Computed values

According to PBEsol on rescaled r2SCAN geometries, a free-standing 0.45 nm thick (001) film of Cu3Al [Pmmn] (with the a axis shorter than b, 4 atomic layers, both faces Al/Cu-terminated and cut 0.77 Å above the next Cu layer, 300 K, current along [100]) (remark: not checked against measurements) has a ballistic conductance per unit width of 6.62 G₀/nm, a Sharvin conductance per unit area of 1.15 ×10¹⁵ S/m², a bulk-normalized ballistic conductance per area of 1.09 and a conductivity ratio σ/σ<sub>bulk</sub> assuming equal, constant relaxation times of 0.993.
At the PBEsol + non-self-consistent spin-orbit coupling on rescaled r2SCAN geometries level, an isolated 1.8 nm thick (100) slab of HfN [Fm-3m] (8-monolayer film, J ∥ [001], 300 K) (remark: not checked against measurements) shows a conductance per unit width in the ballistic limit (Fermi energy shifted by -0.2 eV) of 20.7 G₀/nm, a conductance per unit width in the ballistic limit (Fermi energy shifted by -0.1 eV) of 20.6 G₀/nm, a conductance per unit width in the ballistic limit (Fermi energy shifted by +0.1 eV) of 20.8 G₀/nm and a conductance per unit width in the ballistic limit (Fermi energy shifted by +0.2 eV) of 21.2 G₀/nm.
At the PBEsol + non-self-consistent spin-orbit coupling on rescaled r2SCAN geometries level, a free-standing 0.64 nm thick (110) film of OsAl [Pm-3m] (3 atomic layers, 300 K, current along [1-10]) (remark: not checked against measurements) shows a conductance per unit width in the ballistic limit (Fermi energy shifted by -0.2 eV) of 7.28 G₀/nm, a conductance per unit width in the ballistic limit (Fermi energy shifted by -0.1 eV) of 7.75 G₀/nm, a conductance per unit width in the ballistic limit (Fermi energy shifted by +0.1 eV) of 7.04 G₀/nm and a conductance per unit width in the ballistic limit (Fermi energy shifted by +0.2 eV) of 6.49 G₀/nm.
At the r2SCAN meta-GGA level, an isolated 0.36 nm thick (101) slab of Ru<sub>2</sub>Al<sub>3</sub> [I4/mmm] (6-layer slab, Al-terminated on both sides, outermost Al–Al interlayer spacing 0.58 Å before relaxation, transport along [010] at 300 K) (remark: not checked against measurements; partly reconstructed from the ideal cut) shows a ballistic conductance per unit width of 2.91 G₀/nm, a Sharvin conductance per unit area of 0.625 ×10¹⁵ S/m², a bulk-normalized ballistic conductance per area of 1.28 and a conductivity ratio σ/σ<sub>bulk</sub> assuming equal, constant relaxation times of 0.852.
According to RPBE on rescaled r2SCAN geometries, a free-standing 0.63 nm thick (10-11) film of Re [P63/mmc] (6 atomic layers, both faces Re-terminated and cut 0.35 Å above the next layer, 300 K, current along [11-2-3]) (remark: not checked against measurements) has a conductance per unit width in the ballistic limit (Fermi energy shifted by -0.2 eV) of 7.81 G₀/nm, a conductance per unit width in the ballistic limit (Fermi energy shifted by -0.1 eV) of 7.27 G₀/nm, a conductance per unit width in the ballistic limit (Fermi energy shifted by +0.1 eV) of 7.08 G₀/nm and a conductance per unit width in the ballistic limit (Fermi energy shifted by +0.2 eV) of 8.88 G₀/nm.
At the RPBE on rescaled r2SCAN geometries level, a free-standing 0.98 nm thick (100) film of Nb3Al [Pm-3n] (7 atomic layers, both faces Al/Nb-terminated, 300 K, current along the less conductive in-plane <100> axis) (remark: not checked against measurements; functionals differ widely on its moments) shows a ballistic conductance per unit width of 5.51 G₀/nm, a Sharvin conductance per unit area of 0.434 ×10¹⁵ S/m², a bulk-normalized ballistic conductance per area of 0.452, a conductivity ratio σ/σ<sub>bulk</sub> assuming equal, constant relaxation times of 0.305 and a majority-spin ballistic conductance fraction G<sub>maj</sub>/(G<sub>maj</sub> + G<sub>min</sub>) of 51 %.
According to r2SCAN meta-GGA, an isolated 5.01 nm thick (100) slab of Ir [Fm-3m] (26-monolayer film, J ∥ [011], 300 K) (remark: not checked against measurements) has a conductance per unit width in the ballistic limit (Fermi energy shifted by -0.2 eV) of 104 G₀/nm, a conductance per unit width in the ballistic limit (Fermi energy shifted by -0.1 eV) of 104 G₀/nm, a conductance per unit width in the ballistic limit (Fermi energy shifted by +0.1 eV) of 109 G₀/nm and a conductance per unit width in the ballistic limit (Fermi energy shifted by +0.2 eV) of 111 G₀/nm.
At the r2SCAN meta-GGA level, an isolated 0.62 nm thick (010) slab of TiSi<sub>2</sub> [Fddd] (shortest axis: a, longest axis: c, atomic layers: 9, termination: Si on both faces (cut 0.72 Å above the next Ti layer), top-face adsorbate: ordered F, coverage: 4.9 atoms/nm², temperature: 300 K, transport direction: [100]) (remark: not checked against measurements) shows a ballistic conductance per unit width of 2.10 G₀/nm, a Sharvin conductance per unit area of 0.263 ×10¹⁵ S/m², a bulk-normalized ballistic conductance per area of 0.393, a conductivity ratio σ/σ<sub>bulk</sub> assuming equal, constant relaxation times of 0.176 and a ballistic conductance normalised by that of the bare film for the same transport direction of 0.522.